| formula | symmetry | system | measured | method | remark | result |
|---|---|---|---|---|---|---|
| WOCl$_{3}$ | P-1 | - | - | r2SCAN+rVV10 | - | density 4.52 g/cm³; cohesive energy 4.52 eV/atom |
| KTiF5 | Imm2 | - | - | r²SCAN | - | volume 17.9 Å³ per atom |
| V$_{2}$TeI$_{2}$ | P6$_{3}$/mmc | - | - | r²SCAN | - | theoretical band gap 1.71 eV |
| TlPdSb$_{2}$O$_{8}$ | P-1 | - | - | r²SCAN | - | theoretical band gap 0.62 eV |
| Hf3Ni2Os3B2 | Pmc21 | - | - | r²SCAN | - | theoretical band gap 0.00 eV |
| Ho$_{5}$In$_{3}$ | C2/m | - | - | r²SCAN | - | volume 28.4 Å³ per atom |
| Li$_{2}$Ba$_{2}$LaN$_{3}$ | P3m1 | - | - | rev-vdW-DF2 | - | depth of a free layer's highest filled level below the vacuum's 2.33 eV; step in the vacuum level across a free layer 0.09 eV; theoretical excess of a free layer's band gap over the crystal's 0.00 eV; net moment of a free layer 0 μB per nm²; exfoliation energy 19.7 meV/Å² |
| Ba2BiInS5 | Cmc21 | - | - | HSE | - | theoretical least direct gap 2.77 eV |
| Cs$_{2}$Cu$_{4}$ClF$_{11}$ | Pnn2 | - | - | r²SCAN | - | formation energy -2.03 eV per atom |
| Zr$_{13}$Co$_{8}$Au$_{6}$Sn$_{13}$ | R3 | - | - | r²SCAN | - | formation energy -0.58 eV per atom |
| BiCuF$_{6}$ | P1 | - | - | r²SCAN | - | volume 12.5 Å³ per atom |
| PrScO$_{3}$ | Cmcm | - | PrScO3 (Pnma): band gap = 4.74 eV | HSE | 4f levels left out | theoretical least direct gap 3.79 eV |
| Nb$_{4}$B$_{3}$C$_{2}$ | Cmcm | - | - | GGA-PBE | - | magnetic moment 0.00 μB per atom |
| FeO | P2 | - | - | a study of an altermagnet's splitting in HSE06 (with r2SCAN+U's k-mesh correction) | from a coarse k-mesh | mean altermagnetic splitting in HSE06 0.073 eV |
| Ca2RuO4 | Pbca | - | - | r²SCAN | - | density 4.56 g/cm³; energy above competing phases 21 meV/atom; cohesive energy 5.50 eV/atom |
| RbLiMnO$_{2}$ | P-4m2 | start: HSE06 | - | G₀W₀@HSE06 | - | band gap by G0W0 from HSE06 2.23 eV; least direct gap within one spin by G0W0 from HSE06 2.42 eV; splitting of the conduction edge between the spins by G0W0 from HSE06 0.00 eV; splitting of the valence edge between the spins by G0W0 from HSE06 0.00 eV |
| K$_{2}$B$_{11}$C | I4mm | - | - | r²SCAN | - | magnetic moment 0.00 μB per atom |
| Y$_{2}$AlCrO$_{6}$ | P2$_{1}$/c | - | - | r2SCAN+U | the magnetic order is undecided | largest atomic moment 2.40 μB; magnetisation 0.00 T; lead of parallel spins over the best other order 0.0 meV per magnetic atom |
| SrZnSn | P63/mmc | - | - | r2SCAN+rVV10 | - | volume 27.7 Å³ per atom |
| NpRu2Zn | R-3m | - | - | GGA-PBE | - | volume 17.1 Å³ per atom |
| FeTa$_{2}$Se$_{6}$ | Cmcm | - | - | HSE | - | theoretical least direct gap 1.66 eV |
| MgZn3Se4 | I-42m | - | - | HSE | - | magnetic moment 0.00 μB per atom |
| HBr2 | P21/c | - | - | r2SCAN+rVV10 | - | formation energy -0.17 eV per atom |
| ScTi$_{3}$S$_{6}$ | P-1 | - | - | a learned potential, which relaxed it where DFT didn't | - | volume, as a learned potential alone relaxes it 18.04 Å³ per atom; formation energy, as a learned potential alone relaxes it -1.672 eV per atom; energy above rivals, as a learned potential alone relaxes it 54 meV per atom |